DFT results

With PET-OMAD-S (machine-learned potential), we obtain for rhombohedral In$_2$Ga$_3$S$_2$ (space group R$\bar{3}$m, rhombohedral) a bulk modulus B of 57 GPa.
Calculations on tetragonal ZnCdO$_2$ (space group P$\bar{4}$m2, tetragonal) with DFT-PBEsol yield a VRH shear modulus G of 24.75 GPa, a modulus of elasticity (Hill average) of 69.59 GPa, an elastic constant C$_{11}$ of 170.4 GPa, an elastic constant C$_{12}$ of 78.68 GPa, an elastic constant C$_{13}$ of 116.5 GPa and an elastic constant C$_{33}$ of 148.7 GPa.
Calculations on rhombohedral Hg$_5$S$_4$Te (space group R3m, rhombohedral) with PET-MAD-S 1.6 (machine-learned potential) yield an average volume per atom of 27.8 Å3/atom.
With DFT-PBEsol, we obtain for Ba2MgIn3 (space group Cm) a density of electronic states g(E) within roughly 0.2 eV on either side of the Fermi level of 0.576 states/eV per atom.